Ti5AlSb2 (#140), (110)-oriented surface | DFT-r2SCAN | surface energy 1.70 J m⁻²
CaAuPb (P-6m2), (10-13) surface, another cut | DFT-r2SCAN | surface energy 0.73 J m⁻²
YIr3B2 (#191), (11-21)-oriented surface | r2SCAN+rVV10 | surface energy 2.36 J m⁻²
Ni3B12S8 (#166), (11-23)-oriented surface, no spin | DFT-r2SCAN (remark: may be polar) | surface energy 0.96 J m⁻²
RaSeS (#69), (101)-oriented surface | r2SCAN+rVV10 (remark: perhaps lowered by a distortion) | surface energy 0.52 J m⁻²
BaRu4B4 (#86), (100)-oriented surface | DFT-PBE | surface energy 1.59 J m⁻²
K2H7F9 (P1), (110) surface | r2SCAN+rVV10 | surface energy 0.18 J m⁻²
Pt2CuGa (#123), (101)-oriented surface | DFT-r2SCAN | surface energy 1.54 J m⁻²
OsPtSi (Pnma), (102) surface | DFT-r2SCAN | surface energy 2.22 J m⁻²
LaCoSn2 (#63), (110)-oriented surface, no spin | r2SCAN+rVV10 | surface energy 1.19 J m⁻²
ZrW2 (#227), (110)-oriented surface | DFT-r2SCAN | surface energy 3.19 J m⁻²
Mg2Au (#62), (100)-oriented surface | DFT-r2SCAN | surface energy 0.94 J m⁻²